Computed values

1. reaction Ni(iPr-dad)2* → Ni(iPr-dad)* + iPr-dad* on Al/Ni-terminated NiAl(110) precovered with 0.6 iPr-dad per nm², 1.64 nm² cell, iPr-dad: 1,4-diisopropyl-1,4-diazabutadiene: RPBE//rev-vdW-DF2 (remark: the path may rise further; only an estimate, as no saddle converged; the reactant is unbound in this method, so this means little) activation barrier from the adsorbed reactant 2.29 eV
2. bare β-Ga2O3(010), band of the Hf-O stretch of O bonded to two Ga and Hf (mixed with the Ga-O stretch of O bonded to two Ga and Hf; skeletal bend at Ga bonded to five O; one mode per cell) at the reacting site after the step HfCl4 → HfCl3* + Cl*, 1.4 nm² cell: PBEsol (remark: other bonds also changed, which the equation doesn't show; the product may have lower forms) mean length of the stretching bonds 2.017 Å
3. crystalline AlSb (F-43m) containing 6.25 Mg_Al impurities per hundred Al sites (1.1×10²¹ cm⁻³), without spin-orbit coupling, r2SCAN+rVV10 cell size and shape kept as before doping, periodically spaced neutral dopants: LAK on r2SCAN geometries (remark: not checked against measurements) number of free holes per dopant 1
4. initially bare Si(100), with buckled dimers (p(2×2)), after adding 10.2 Cl per nm², one impact of a neutral 25 eV Xe atom, incident along the normal, on a line that passes 1.55 Å from Cl 0.7 Å below the top and 1.81 Å from Cl 1.9 Å below the top, slab at 0 K, depths below the host's highest atom, negative above it: r2SCAN molecular dynamics (remark: one trajectory, not a mean) kinetic energy of the projectile (at 74.1 fs) 11.09 eV, kinetic energy of the projectile (at 159.6 fs) 2.70 eV, kinetic energy of the projectile (at 321.6 fs) 2.14 eV, kinetic energy of the projectile (at 474.6 fs) 3.52 eV, kinetic energy of the projectile (at 582.6 fs) 3.82 eV
5. (100) facet of LiF, ligand transfer F* + AlCl2(CH3) → Cl* + AlFCl(CH3), which hands Cl to a top Li atom (originally bonded to 5 F), cell area 1.18 nm²: rev-vdW-DF2//r2SCAN+rVV10 (remark: r2SCAN+rVV10 missed its lab check on barriers; a higher saddle may lie on the way; a lower path may exist) activation barrier (from the adsorbed state) 0.95 eV, transition-state energy (relative to the separated reactants) -0.45 eV, reverse barrier (from the adsorbed products) 0.82 eV, overall barrier (largest rise from any state to a later one, desorption included) 1.51 eV
6. amorphous InGaZnO_x (In/Ga/Zn molar ratio 1/1/2), O atom (bonded to 2 In and 2 Zn at 1.95 to 2.25 Å), quenched sample no. 8, free of defects: r2SCAN with semicore states (remark: such values missed their lab check; a learned potential made the glass) quadrupole coupling C_Q of ¹⁷O 2.20 MHz
7. H2 adsorbed on bare rutile TiO2(110), coverage 0.87 per nm², intact: r2SCAN+rVV10 net Bader charge on the adsorbate 0.02 e, vacuum level shift on adsorption -0.12 eV
8. gaseous BMe2(NH3), name: amminedimethylboron: binary-encounter-Bethe (BEB) theory on G0W0 levels//ωB97X-D3(BJ) (remark: not checked against measurements) electron energy at the peak of the ionization cross section 66 eV
9. clean GaAs(110), reaction Si2H6(g) → SiH3* + SiH3* (dissociative adsorption; SiH3 goes to the Ga atom and SiH3 to the As atom) at two top atoms that face each other across a trough (bare Ga and bare As), 1.35 nm² cell: transition-state theory on r2SCAN+rVV10 (remark: this method missed its lab check on barriers) log10 of the rate of crossing the barrier in s⁻¹ (from the gas at 1 Torr, per free site, 400 °C) -6.3, log10 of the rate of crossing the barrier in s⁻¹ (from the gas at 1 Torr, per free site, 550 °C) -4.8, log10 of the rate of crossing the barrier in s⁻¹ (from the gas at 1 Torr, per free site, 700 °C) -3.8, log10 of the rate constant of crossing the barrier in s⁻¹ (from the adsorbed state, 400 °C) 0.3, log10 of the rate constant of crossing the barrier in s⁻¹ (from the adsorbed state, 550 °C) 2.5, log10 of the rate constant of crossing the barrier in s⁻¹ (from the adsorbed state, 700 °C) 4.0
10. amorphous Si2N2O with 1.7 NH2, 3.4 OH and 3.4 NH per nm², etch step (*NH)2(*O)SiF + HCl(g) → (*NH)2SiClF + *OH (HCl breaking the Si-O back bond), at the Si that starts bonded to F at 1.59, O at 1.64, N at 1.69 and N at 1.71 Å, whose 1.64 Å bond breaks, 1.18 nm² cell: HSE06-D3(BJ)//r2SCAN+rVV10 (remark: not checked against measurements; a proton is already shared or passed in the adsorbed state; one patch of a glass that a learned potential made; one site of one small amorphous model; the surface is metastable, as it has a lower form) adsorption energy before reaction (negative if bound) -0.91 eV
11. Si–O bond cleavage by aqueous HF2⁻ in the low-k organosilicate cluster model Si(CH3)2(OH)-OSi(OH)3, associative attack at 1 molar etchant, with 3 more water molecules included explicitly: r2SCAN-D4/SMD//B3LYP-D4 (remark: this method missed its lab check; no saddle was found, so a constrained structure stands in for it) Gibbs energy of the second transition state relative to the separated reactants (Si-O breaks and H transfer, 25 °C) 60.4 kJ/mol
12. hydroxylated m-HfO2(-111) (2.3 terminal OH and 2.3 μ-OH per nm²), band of the Hf-F stretch of F bonded to Hf and Mo (3 modes per cell) at the reacting site after the step O-H* + MoF6 → O-MoF5* + HF, simulation cell of 1.3 nm²: r2SCAN+rVV10 (remark: other bonds also changed, which the equation doesn't show; the product may have lower forms; less sure, as it couples to atoms that were held) share of the named motion in the band 71 %
13. ZrF4(ads) → ZrF3(ads) + F(ads) on clean Si-terminated ZrSi2(021), axes c < a < b: RPBE//rev-vdW-DF2 (remark: an earlier saddle may be higher; only an estimate, as no saddle converged; the top lies below the separated reactants or products) energy of the transition state relative to the gas-phase reactant 0.00 eV
14. V_O near the SiO2/4H-SiC interface, polar (0001) and (000-1) faces, 2.6 Å into the amorphous SiO2 from interface 2, the C face, (000-1), of 4H-SiC against SiO2, total charge 0, reaction: Si-Si + H2O → Si-OH + H-Si: HISS (remark: one path at one site in one model; an end point may not be fully relaxed; the top is that of the reactants' approach, before the bond breaks; the bond breaks after this top; not checked against measurements) reverse barrier 3.20 eV
15. rock salt Al0.75Sc0.25N with C on 4.17% of the anion sites and O on 4.17% of the anion sites, fully relaxed, single Al36Sc12C2N44O2 SQS: r2SCAN+rVV10 (remark: this method missed its lab check) energy relative to the wurtzite phase 175.3 meV per formula unit
16. initially adsorbate-free Mo(110) slab with N added at an areal density of 14.3 nm⁻², recoil ejection of N from the surface, outermost N atom with 2 N-Mo bonds to the surface, 8.372 eV recoil along the outward surface normal, 0.84 nm² cell, 0 K, single trajectory: r2SCAN molecular dynamics force pulling the N back (at 68.85 fs) 0.17 eV/Å
17. aqueous [Mn(C2H3O2)(OH)(H2O)4], distorted octahedral, sextet, ligand bound by 1 carboxyl O; ligand, in any protonation state: acetate: B3LYP-D4/C-PCM with no outer waters bond length from Mn to the ligand's carboxyl O 2.143 Å, bond length from Mn to hydroxide 2.043 Å, shortest bond length from Mn to water 2.255 Å, longest bond length from Mn to water 2.445 Å
18. Cu self-diffusion along the coincidence interface of Cu(111) with Ti-terminated TiN(111), coincidence-site match of 4:3 surface cells, θ = 30°, TiN strain -2.4%, -2.4%: RPBE (remark: the same calculation in r2SCAN missed its lab check; an idealized interface) activation energy including any defect formation (along [-101]) 1.27 eV, activation energy including any defect formation (along [1-21]) 1.27 eV, activation energy in the easiest direction minus the bulk's -0.42 eV
19. SiH3SiH2 adsorbed on Si-terminated NbSi2(10-12) precovered with 5.2 I per nm², A = 1.53 nm²: RPBE//rev-vdW-DF2 (remark: the same calculation in rev-vdW-DF2 missed its lab check on clean surfaces; the layer rearranges into a higher form than its reference, and a lower one may exist) formation energy (against SiH4(g) and H2(g)) 0.11 eV
20. amorphous SiO2 with 4.1 OH per nm², band of the symmetric C-H stretch of CH3 bonded to C (2 modes per cell) at the reacting site before the step O-H* + (O)2Hf(NEtMe)2* → (O)3Hf(NEtMe)* + HNEtMe (earlier: Hf(NEtMe)4 binds at O-H and loses NEtMe as HNEtMe, then the grafted group loses NEtMe as HNEtMe to another O-H), 1.5 nm² cell: r2SCAN+rVV10 (remark: such values missed their lab check in r2SCAN+rVV10; one small patch, and a learned potential made the glass) harmonic wavenumber of the band's lowest mode 2995 cm-1, harmonic wavenumber of the band's highest mode 3026 cm-1
21. w-aluminum nitride, Pd(Al), μ_tot(q = -2) = 1 μB, μ_tot(q = -3) = 0 μB: DD-r2SCAN (remark: the carrier changes its orbital on the way; such barriers missed their lab check, and real ones can be far lower) classical capture barrier from the configuration-coordinate curves (electron capture at charge -2) 0.25 eV, Marcus capture barrier (electron capture at charge -2) 0.13 eV
22. CH3CH2OH(ads) → CH3CHOH(ads) + H(ads) on Ir(111) at a Cl precoverage of 7.8 nm⁻², A = 1.03 nm²: RPBE//rev-vdW-DF2 (remark: the search may have missed a lower arrangement of the layer; the barrier may be too low, as DFT didn't follow the whole path; the top lies below the separated reactants or products) reverse activation barrier from the separately adsorbed products -0.29 eV, energy of the transition state relative to the gas-phase reactant 1.40 eV
23. one CO molecule on free-standing monolayer h-BN with a triangular 16-atom hole (ten B and six N) whose 12 rim atoms are replaced by O, inequivalent top and bottom sides of the relaxed defect, top assigned to one of them by convention: rev-vdW-DF2 on r2SCAN+rVV10 geometries (remark: r2SCAN+rVV10 missed its lab check on the few such cases measured) adsorption energy (in its physisorption well on the upper side, negative if bound) -0.120 eV
24. amorphous InGaZnO_x (In/Ga/Zn molar ratio 1/3/6), In atom (neighbours O at 2.12, 2.14, 2.18 and 2.20 Å; H at 1.84 Å; nearest metal Zn at 3.24 Å; 1.84 Å from the defect) at an O vacancy holding two H (charge 0; as two H on metals; the missing O was bonded to 3 In and 1 Zn; nearest metals Zn at 2.3 Å, In at 2.3 Å, In at 2.4 Å, In at 2.5 Å and In at 3.0 Å): HSE06 ΔSCF on r2SCAN geometries (remark: not checked against measurements; a learned potential made the glass) core-level In 3d binding-energy shift (relative to its element's mean in the defect-free film) 0.42 eV